Within AMSET without the carriers' screening of phonons (r2SCAN's bands fitted to HSE06's, with spin-orbit coupling), Bi2Ge3O9 [P6_3/m, #176] is found to have a relative contribution of polar optical phonons to hole scattering in the pure crystal at 600 K of 98 %, an AMSET p-type PF_best/PF_worst at 600 K and the optimal doping for the best axis of 1.5, a maximum p-type power factor along the best axis at 600 K from AMSET of 1.9 μW/(cm K²), an AMSET electrical conductivity at 600 K for a hole concentration of 10¹⁹ cm⁻³ of 2 S/cm and a μ_p from AMSET at 600 K and 10¹⁹ holes/cm³ of 2 cm2/V·s.